Calculated properties

[DFT-r2SCAN] Ca2InO2Sc2 (I4/mmm): shear modulus = 51 GPa, Young's modulus = 128 GPa
[r²SCAN+rVV10] Bi2O4Pb2Te (I4/mmm), orbitals: Bi O Pb Te: share of Pb p at the top of a free layer's filled states = 0.00 %, share of Te s at the top of a free layer's filled states = 0.00 %, share of Te p at the top of a free layer's filled states = 98 %, share of Bi s at the bottom of a free layer's empty states = 1 %, share of Bi p at the bottom of a free layer's empty states = 65 %, share of O s at the bottom of a free layer's empty states = 10 %
[r²SCAN+rVV10] Ba2SiS4 (P21/m): computed band gap = 3.51 eV
[DFT-r2SCAN] monoclinic Ga2S3: electronic permittivity by r2SCAN = 5.57 [measured: Ga2S3 (γ, F-43m): electronic permittivity = 5.8 (298 K, infrared reflectivity)]